Calculated properties

(11-20)-oriented trigonal LaYZn2In2 surface (space group P-3m1), d_slab = 9.3 Å; PBEsol; DOS near E_F (about ±0.2 eV): 0.811 states/eV per atom
MgB (space group R-3m), (11-20) surface, 4.7 Å film; PBEsol (remark: doubtful); DOS near E_F (about ±0.2 eV): 0.465 states/eV per atom
(100)-oriented orthorhombic LaCo2Ga5 surface (space group Immm), d_slab = 9.9 Å; HSE06; DOS near E_F (about ±0.2 eV): 0.456 states/eV per atom
Ba3Cu2O6 (space group I4/mmm), (101) surface, 3.8 Å film; optPBE-vdW; DOS near E_F (about ±0.2 eV): 0.875 states/eV per atom
(110)-oriented tetragonal Ti5Se4 surface (space group I4/m), d_slab = 13.6 Å; HSE06; DOS near E_F (about ±0.2 eV): 0.469 states/eV per atom
Zn3In, thin film exposing the (001) face, thickness ≈ 8 Å, Al substituted for the outermost In; HSE12s; DOS near E_F (about ±0.2 eV): 0.263 states/eV per atom
Yb3Co (space group Pnma), (100) surface, 10.7 Å film; r2SCAN (remark: doubtful); DOS near E_F (about ±0.2 eV): 7.435 states/eV per atom
(010)-oriented monoclinic Sr3RuC4 surface (space group C2/m), d_slab = 9.4 Å; PBEsol; DOS near E_F (about ±0.2 eV): 0.658 states/eV per atom
(110)-oriented rock-salt ScSe surface (space group Fm-3m), d_slab = 15.3 Å; r²SCAN+D3(BJ); DOS near E_F (about ±0.2 eV): 0.658 states/eV per atom
Rh2Co, (0001) film, about 13 Å thick ({111} on the underlying cubic axes), with Ir for the outermost Rh; HSE12s; DOS near E_F (about ±0.2 eV): 0.517 states/eV per atom; spin polarization around the Fermi energy: -51.63 %; largest local magnetic moment (spin contribution): 2.434 Bohr magnetons
(110)-oriented tetragonal W2Mo surface (space group I4/mmm), d_slab = 11.1 Å; PBEsol; DOS near E_F (about ±0.2 eV): 0.785 states/eV per atom
rhombohedral Na2TcI6 (space group R-3), isolated sheet, 2-layer; HSE06; DOS near E_F (about ±0.2 eV): 0.587 states/eV per atom
(001)-oriented tetragonal Rh8Ni surface (space group I4/mmm), d_slab = 3.8 Å; PBEsol; DOS near E_F (about ±0.2 eV): 2.283 states/eV per atom
(110)-oriented cubic AuSnBi surface (space group F-43m), d_slab = 9.7 Å; PBEsol (remark: doubtful); DOS near E_F (about ±0.2 eV): 0.560 states/eV per atom
(110)-oriented tetragonal Sr3CaZn2 surface (space group P4/mmm), d_slab = 8.2 Å; PBEsol (remark: doubtful); DOS near E_F (about ±0.2 eV): 1.041 states/eV per atom
WRh8, thin film exposing the (110) face, approximately 11 Å thick, {100} in cubic notation, with platinum replacing the outermost rhodium; SG4; DOS near E_F (about ±0.2 eV): 0.940 states/eV per atom
(010)-oriented orthorhombic TaNbMoP3 surface (space group Amm2), d_slab = 9.8 Å; TASK (remark: doubtful: the cells may differ in a second way, such as a distortion that only some of them made, so their differences needn't come from the stated change); DOS near E_F (about ±0.2 eV): 0.491 states/eV per atom
(010)-oriented orthorhombic Sc6IrCo5 surface (space group Cmmm), d_slab = 13.1 Å; vdW-DF-cx; DOS near E_F (about ±0.2 eV): 0.825 states/eV per atom; largest local magnetic moment (spin contribution): 0.494 Bohr magnetons
(111)-oriented cubic UIr3 surface (space group Pm-3m), d_slab = 4.6 Å; MVS; DOS near E_F (about ±0.2 eV): 1.747 states/eV per atom
(001)-oriented monoclinic Ni2Al5 surface (space group C2/c), d_slab = 9.9 Å; r2SCAN; DOS near E_F (about ±0.2 eV): 0.355 states/eV per atom
(100)-oriented tetragonal Ti2ZnSn surface (space group I4/mmm), d_slab = 4.0 Å; HSE06; DOS near E_F (about ±0.2 eV): 0.798 states/eV per atom
(110)-oriented tetragonal Ta2MoCo surface (space group P4/mmm), d_slab = 6.7 Å; PBEsol; DOS near E_F (about ±0.2 eV): 0.964 states/eV per atom
(110)-oriented orthorhombic LaGa4Al surface (space group Cmcm), d_slab = 12.9 Å; SG4 (remark: doubtful); DOS near E_F (about ±0.2 eV): 0.380 states/eV per atom
HfZrTaS6 (space group Cm), sheet, 2 layers; r²SCAN+D3(BJ); DOS near E_F (about ±0.2 eV): 0.322 states/eV per atom
(100)-oriented tetragonal AuAg2In surface (space group I4/mmm), d_slab = 8.2 Å; LDA (remark: doubtful); DOS near E_F (about ±0.2 eV): 0.395 states/eV per atom
(110)-oriented tetragonal Cr3Ru surface (space group P4/mmm), d_slab = 8.0 Å; TM (remark: doubtful); DOS near E_F (about ±0.2 eV): 1.086 states/eV per atom; spin polarization around the Fermi energy: 26.01 %; largest local magnetic moment (spin contribution): 2.927 Bohr magnetons
trigonal Ir2Rh7 (space group P-31m); HSE06; DOS near E_F (about ±0.2 eV): 0.836 states/eV per atom
(110)-oriented tetragonal Sc3HfCu2 surface (space group P4/mmm), d_slab = 9.0 Å; HSEsol+SOC; DOS near E_F (about ±0.2 eV): 0.702 states/eV per atom
D03 Mg3Tb; OFR2 (remark: doubtful); DOS near E_F (about ±0.2 eV): 2.006 states/eV per atom; Fermi velocity averaged over the Fermi surface: 1.327 10⁵ m/s; spin polarization around the Fermi energy: -79.58 %
NiPtBi2 (space group P-3m1), (11-20) surface, 4.3 Å film; r²SCAN+rVV10; DOS near E_F (about ±0.2 eV): 0.489 states/eV per atom
(010)-oriented triclinic Au3GeSb surface (space group P-1), d_slab = 12.4 Å; HSE06; DOS near E_F (about ±0.2 eV): 0.319 states/eV per atom
PdGaF6 (space group P-1), (010) surface, 7.5 Å film; r²SCAN+SOC; DOS near E_F (about ±0.2 eV): 0.671 states/eV per atom